Calculated properties

[HSE12] FrAlPo2 (C2/c, no. 15), (100) slab, 11.2 Å film: conduction band minimum below the vacuum level = 2.60 eV
[HSE] Ni3In2 (P6_3/mmc, no. 194), (10-11) slab, 8.5 Å film: electron work function = 4.26 eV
[HSE03] TlIn4I5 (Immm): calculated lowest direct band-gap energy E_dir = 1.813 eV
[r²SCAN] TiCuAl6 (Cmmm, no. 65), neutral Cu antisite on the Ti site, 32-atom cell: DOS within ~0.4 eV of EF = 0.367 states/eV per atom
[GGA-PBEsol] ZrNi2Ge3 (I4/mmm, no. 139), (101) slab, 7.7 Å film: calculated band gap = 0.00 eV
[HSE] Fr3TeSe (P3, no. 143), neutral Se antisite on the Te site (site 1 of 2), 30-atom cell, from the pure elements (remark: doubtful: it includes the strain energy of another functional's geometry): defect formation enthalpy ΔHf = 0.07 eV
[r²SCAN] Mg2CdZnSe4 (Cm), (010) surface, 10.4 Å film: calculated lowest direct band-gap energy E_dir = 2.649 eV
[GGA-PBEsol] Sm2CrMoO8 (I-4m2, no. 119) (remark: doubtful: the cell and its end members may not have kept one structure): energy relative to the composition-weighted average of SmCrO4 and SmMoO4 in their I41/amd forms = -7.679 meV atom⁻¹
[MACE-MPA-0 (machine-learned potential)] Sc2RuAgC (P4/mmm, no. 123), Fe at the Ru position, 1 in 6: substitutional energy = 0.11 eV
[HSE] In3Ga4P5As2 (Cm, no. 8), neutral Ga antisite on the P site (site 2 of 5), 42-atom cell: calculated highest occupied to lowest unoccupied eigenvalue gap = 0.000 eV
[DFT-LDA] 2H-silicon carbide, Br at the C position, 1 in 36: calculated largest eigenvalue gap in the neighborhood of the Fermi level = 1.643 eV, calculated highest occupied to lowest unoccupied eigenvalue gap = 0.000 eV; vs measured: undoped SiC (2H, P63mc): band gap 3.33 eV (indirect, exciton gap)
[r²SCAN+D3(BJ)-ATM+SOC] Zr2Rh2In (P4/mbm, no. 127): DOS within ~0.2 eV of EF = 0.599 states/eV per atom
[RS-DDH] AsP3 (R3, no. 146), neutral As antisite on the P site, 36-atom cell: calculated largest eigenvalue gap in the neighborhood of the Fermi level = 1.552 eV, calculated highest occupied to lowest unoccupied eigenvalue gap = 1.552 eV
[rVV10] Te2Se (R3m, no. 160), two-dimensional structure, 4 layers: cleavage energy = 0.50 J/m²
[GGA-PBEsol] Zn5SSe3Te (R3m): lowest zone-center optical phonon frequency (negative if imaginary) = 33.44 cm^-1
[HSE] TiNb2C (P6_3/mmc, no. 194), (10-10) slab, 8.0 Å film: DOS within ~0.2 eV of EF = 0.647 states/eV per atom